Computed values

formula	case	functional	remark	result
bare W(110)	reaction [C2H3O2]* + Zr(NMe2)4 → NMe2* + [C2H3O2]Zr(NMe2)3* (Zr(NMe2)4 = tetrakis(dimethylamido)zirconium) at a full inhibitor layer of acetic acid (bound by AcOH → C2H3O2* + ½ H2; 7.4 per nm²), less one molecule per cell,, 1.48 nm² cell, gas at 10 Pa	transition-state theory on rev-vdW-DF2//r2SCAN+rVV10	not checked against measurements; from a constrained structure, not a true saddle; the final products' energy is unknown; with estimated vibrations	log₁₀ of the net reaction rate per surface site (s⁻¹) at 150 °C, side reactions ignored -63.9; log₁₀ of the net reaction rate per surface site (s⁻¹) at 250 °C, side reactions ignored -53.0; log₁₀ of the net reaction rate per surface site (s⁻¹) at 350 °C, side reactions ignored -45.6
amorphous HfO₂ with 6.7 OH/nm²	reaction C6H12BO3* + H* → C6H13BO3 at a full inhibitor layer of pinacolborane (bound by HBpin + H* → BC6H12O2* + H2; 3.3 per nm²), supercell area of 1.19 nm²	transition-state theory on HSE06-D3(BJ)//r2SCAN+rVV10	r2SCAN+rVV10 missed its lab check on layers' densities and losses; one patch of a glass that a learned potential made; the loss may only thin the layer	log₁₀ of the net reaction rate per surface site (s⁻¹) at 150 °C, side reactions ignored -6.5; log₁₀ of the net reaction rate per surface site (s⁻¹) at 250 °C, side reactions ignored -1.7; log₁₀ of the net reaction rate per surface site (s⁻¹) at 350 °C, side reactions ignored 1.4; log₁₀ of the net reaction rate per surface site (s⁻¹) at 450 °C, side reactions ignored 3.7